Calculated properties

1. Ir3NbTa2 (space group Imma): r²SCAN 400–700 nm absorption cross section per volume of a sphere in water in the small-particle limit 8.9 μm²/μm³, 700–1350 nm absorption cross section per volume of a sphere in water in the small-particle limit 4.3 μm²/μm³
2. CsCl-type CaHg (space group Pm-3m): r²SCAN 400–700 nm absorption cross section per volume of a sphere in water in the small-particle limit 41 μm²/μm³, 700–1350 nm absorption cross section per volume of a sphere in water in the small-particle limit 4.3 μm²/μm³